Simulation summary

ZrTiAu$_2$Ge$_4$ [P4mm]; r²SCAN; free-carrier plasma energy without interband screening: 3.89 eV; minimum unscreened ħω_p over polarizations: 3.56 eV; lowest plasmon excitation energy: 15.89 eV; −Re(ε)/Im(ε) at a wavelength of 633 nm: 0.02; solar absorptivity of the opaque material: 38 %; visible light transmittance of a 10 nm film: 16 %
Sr$_2$Pt$_4$Ge$_3$As [P$\bar{4}$m2]; r²SCAN; free-carrier plasma energy without interband screening: 4.49 eV; minimum unscreened ħω_p over polarizations: 2.25 eV; lowest plasmon excitation energy: 14.68 eV; −Re(ε)/Im(ε) at a wavelength of 633 nm: 0.63; solar absorptivity of the opaque material: 38 %; visible light transmittance of a 10 nm film: 37 %
Ca$_3$Ni$_8$In$_4$ [P6$_3$mc]; r²SCAN; free-carrier plasma energy without interband screening: 2.39 eV; minimum unscreened ħω_p over polarizations: 1.79 eV; −Re(ε)/Im(ε) at a wavelength of 633 nm: 0.48; solar absorptivity of the opaque material: 36 %; visible light transmittance of a 10 nm film: 29 %; average imaginary part of the interband relative permittivity (800–2500 nm): 43
NiAs-type CrTe [P63/mmc]; r²SCAN; free-carrier plasma energy without interband screening: 3.10 eV; minimum unscreened ħω_p over polarizations: 2.62 eV; lowest plasmon excitation energy: 17.40 eV; solar absorptivity of the opaque material: 57 %; visible light transmittance of a 10 nm film: 67 %; width of the hyperbolic region: 0.00 eV
CaAuGaAl$_2$ [I4mm]; r²SCAN; free-carrier plasma energy without interband screening: 5.40 eV; minimum unscreened ħω_p over polarizations: 5.32 eV; lowest plasmon excitation energy: 13.19 eV; solar absorptivity of the opaque material: 42 %; visible light transmittance of a 10 nm film: 15 %; width of the hyperbolic region: 0.00 eV
La$_3$MgN$_3$ [P4/mmm]; r²SCAN; free-carrier plasma energy without interband screening: 2.64 eV; minimum unscreened ħω_p over polarizations: 2.37 eV; lowest plasmon excitation energy: 11.88 eV; solar absorptivity of the opaque material: 70 %; visible light transmittance of a 10 nm film: 60 %; width of the hyperbolic region: 0.00 eV
In$_2$GaBi [P4/mmm]; r2SCAN+rVV10; free-carrier plasma energy without interband screening: 8.77 eV; minimum unscreened ħω_p over polarizations: 7.51 eV; lowest plasmon excitation energy: 11.95 eV; −Re(ε)/Im(ε) at a wavelength of 633 nm: 1.6; solar absorptivity of the opaque material: 15 %; visible light transmittance of a 10 nm film: 11 %
PtCu$_6$Au$_5$ [Immm]; r²SCAN; free-carrier plasma energy without interband screening: 6.90 eV; minimum unscreened ħω_p over polarizations: 6.33 eV; −Re(ε)/Im(ε) at a wavelength of 633 nm: 0.89; solar absorptivity of the opaque material: 28 %; visible light transmittance of a 10 nm film: 34 %; width of the hyperbolic region: 0.00 eV
RhPt$_2$Au [R$\bar{3}$m]; r²SCAN; free-carrier plasma energy without interband screening: 6.70 eV; minimum unscreened ħω_p over polarizations: 5.83 eV; −Re(ε)/Im(ε) at a wavelength of 633 nm: 0.77; solar absorptivity of the opaque material: 25 %; visible light transmittance of a 10 nm film: 19 %; width of the hyperbolic region: 0.00 eV
LiNdGe$_2$ [Pnma]; r²SCAN; free-carrier plasma energy without interband screening: 2.57 eV; minimum unscreened ħω_p over polarizations: 1.93 eV; lowest plasmon excitation energy: 14.79 eV; solar absorptivity of the opaque material: 53 %; visible light transmittance of a 10 nm film: 27 %; width of the hyperbolic region: 0.00 eV
Hf$_6$WSb$_2$ [P$\bar{6}$2m]; r²SCAN; free-carrier plasma energy without interband screening: 2.27 eV; minimum unscreened ħω_p over polarizations: 1.77 eV; lowest plasmon excitation energy: 18.33 eV; solar absorptivity of the opaque material: 44 %; visible light transmittance of a 10 nm film: 22 %; width of the hyperbolic region: 0.00 eV
Y$_2$PdSe [Cmcm]; r²SCAN; free-carrier plasma energy without interband screening: 3.04 eV; minimum unscreened ħω_p over polarizations: 1.79 eV; lowest plasmon excitation energy: 12.79 eV; solar absorptivity of the opaque material: 51 %; visible light transmittance of a 10 nm film: 45 %; width of the hyperbolic region: 0.00 eV
CrMn2Rh [P4/mmm]; r²SCAN; free-carrier plasma energy without interband screening: 3.85 eV; minimum unscreened ħω_p over polarizations: 3.38 eV; lowest plasmon excitation energy: 10.61 eV; solar absorptivity of the opaque material: 46 %; visible light transmittance of a 10 nm film: 26 %; width of the hyperbolic region: 0.00 eV
Mg$_2$Ag [P$\bar{6}$2m]; r²SCAN; free-carrier plasma energy without interband screening: 6.46 eV; minimum unscreened ħω_p over polarizations: 5.63 eV; lowest plasmon excitation energy: 9.73 eV; −Re(ε)/Im(ε) at a wavelength of 633 nm: 0.81; solar absorptivity of the opaque material: 18 %; visible light transmittance of a 10 nm film: 18 %
Sc3HfIr12 [P4/mmm]; r²SCAN; free-carrier plasma energy without interband screening: 5.78 eV; minimum unscreened ħω_p over polarizations: 5.42 eV; lowest plasmon excitation energy: 13.21 eV; −Re(ε)/Im(ε) at a wavelength of 633 nm: 0.24; solar absorptivity of the opaque material: 33 %; visible light transmittance of a 10 nm film: 18 %
Mo$_2$Rh$_9$Zn [P4/mmm]; r²SCAN; free-carrier plasma energy without interband screening: 4.96 eV; minimum unscreened ħω_p over polarizations: 3.97 eV; lowest plasmon excitation energy: 9.89 eV; −Re(ε)/Im(ε) at a wavelength of 633 nm: 0.15; solar absorptivity of the opaque material: 28 %; visible light transmittance of a 10 nm film: 6 %
WRh$_2$Ir [Cmcm]; r²SCAN; free-carrier plasma energy without interband screening: 4.69 eV; minimum unscreened ħω_p over polarizations: 4.21 eV; solar absorptivity of the opaque material: 38 %; visible light transmittance of a 10 nm film: 8 %; width of the hyperbolic region: 0.00 eV; average imaginary part of the interband relative permittivity (800–2500 nm): 39
EuCo$_2$Al$_9$ [P6/mmm]; r²SCAN; free-carrier plasma energy without interband screening: 3.19 eV; minimum unscreened ħω_p over polarizations: 2.84 eV; lowest plasmon excitation energy: 15.24 eV; solar absorptivity of the opaque material: 45 %; visible light transmittance of a 10 nm film: 15 %; width of the hyperbolic region: 0.00 eV
CaYPt2P2 [P-3m1]; r²SCAN; free-carrier plasma energy without interband screening: 4.20 eV; minimum unscreened ħω_p over polarizations: 0.71 eV; lowest plasmon excitation energy: 16.73 eV; −Re(ε)/Im(ε) at a wavelength of 633 nm: 0.41; solar absorptivity of the opaque material: 48 %; visible light transmittance of a 10 nm film: 53 %
MgAg$_4$ [I4/m]; r²SCAN; free-carrier plasma energy without interband screening: 8.63 eV; minimum unscreened ħω_p over polarizations: 8.46 eV; lowest plasmon excitation energy: 7.18 eV; −Re(ε)/Im(ε) at a wavelength of 633 nm: 8.2; solar absorptivity of the opaque material: 11 %; visible light transmittance of a 10 nm film: 57 %
MgPd4Sb [C2/m]; r²SCAN; free-carrier plasma energy without interband screening: 5.65 eV; minimum unscreened ħω_p over polarizations: 4.85 eV; lowest plasmon excitation energy: 12.90 eV; −Re(ε)/Im(ε) at a wavelength of 633 nm: 0.49; solar absorptivity of the opaque material: 34 %; visible light transmittance of a 10 nm film: 34 %
PtAg$_2$Au$_6$ [C2/m]; r²SCAN; free-carrier plasma energy without interband screening: 7.28 eV; minimum unscreened ħω_p over polarizations: 6.67 eV; −Re(ε)/Im(ε) at a wavelength of 633 nm: 1.0; solar absorptivity of the opaque material: 26 %; visible light transmittance of a 10 nm film: 38 %; width of the hyperbolic region: 0.00 eV
CeNi$_2$Ge$_2$ [I4/mmm]; r²SCAN; free-carrier plasma energy without interband screening: 3.27 eV; minimum unscreened ħω_p over polarizations: 3.22 eV; lowest plasmon excitation energy: 16.03 eV; −Re(ε)/Im(ε) at a wavelength of 633 nm: 0.24; solar absorptivity of the opaque material: 46 %; visible light transmittance of a 10 nm film: 43 %
TiTa3In2C2 [P3m1]; r²SCAN; free-carrier plasma energy without interband screening: 3.58 eV; minimum unscreened ħω_p over polarizations: 2.38 eV; lowest plasmon excitation energy: 17.75 eV; solar absorptivity of the opaque material: 48 %; visible light transmittance of a 10 nm film: 27 %; width of the hyperbolic region: 0.00 eV
Sc$_2$TaN$_3$ [Pnma]; r²SCAN; free-carrier plasma energy without interband screening: 5.88 eV; minimum unscreened ħω_p over polarizations: 4.54 eV; lowest plasmon excitation energy: 2.58 eV; spectral width of the transmission window above the plasmon: 0.25 eV; −Re(ε)/Im(ε) at a wavelength of 633 nm: 3.2; solar absorptivity of the opaque material: 27 %
CuSb$_2$S$_4$ [Fd$\bar{3}$m]; r²SCAN; free-carrier plasma energy without interband screening: 1.80 eV; lowest plasmon excitation energy: 17.78 eV; solar absorptivity of the opaque material: 63 %; visible light transmittance of a 10 nm film: 35 %; average imaginary part of the interband relative permittivity (800–2500 nm): 6.0
Sc2AgSi3 [Fmmm]; r²SCAN; free-carrier plasma energy without interband screening: 2.81 eV; minimum unscreened ħω_p over polarizations: 2.60 eV; lowest plasmon excitation energy: 16.11 eV; solar absorptivity of the opaque material: 47 %; visible light transmittance of a 10 nm film: 23 %; width of the hyperbolic region: 0.00 eV
Sc3InO [Cmcm]; r²SCAN; free-carrier plasma energy without interband screening: 3.25 eV; minimum unscreened ħω_p over polarizations: 1.54 eV; lowest plasmon excitation energy: 13.58 eV; solar absorptivity of the opaque material: 50 %; visible light transmittance of a 10 nm film: 32 %; width of the hyperbolic region: 0.00 eV
Ba$_3$Mg$_7$In$_2$ [P2/m]; r²SCAN; free-carrier plasma energy without interband screening: 3.21 eV; minimum unscreened ħω_p over polarizations: 2.27 eV; lowest plasmon excitation energy: 9.20 eV; −Re(ε)/Im(ε) at a wavelength of 633 nm: 0.38; solar absorptivity of the opaque material: 38 %; visible light transmittance of a 10 nm film: 31 %
TaNbB$_3$ [Cmcm]; r²SCAN; free-carrier plasma energy without interband screening: 5.81 eV; minimum unscreened ħω_p over polarizations: 4.95 eV; lowest plasmon excitation energy: 23.55 eV; −Re(ε)/Im(ε) at a wavelength of 633 nm: 0.28; solar absorptivity of the opaque material: 35 %; visible light transmittance of a 10 nm film: 25 %
Hf3Ir2Au3 [P-62m]; r²SCAN; free-carrier plasma energy without interband screening: 3.60 eV; minimum unscreened ħω_p over polarizations: 3.38 eV; lowest plasmon excitation energy: 13.34 eV; −Re(ε)/Im(ε) at a wavelength of 633 nm: 0.13; solar absorptivity of the opaque material: 42 %; visible light transmittance of a 10 nm film: 30 %
DySnGe [Cmcm]; r²SCAN; free-carrier plasma energy without interband screening: 5.31 eV; minimum unscreened ħω_p over polarizations: 3.38 eV; lowest plasmon excitation energy: 14.91 eV; −Re(ε)/Im(ε) at a wavelength of 633 nm: 0.11; solar absorptivity of the opaque material: 40 %; visible light transmittance of a 10 nm film: 28 %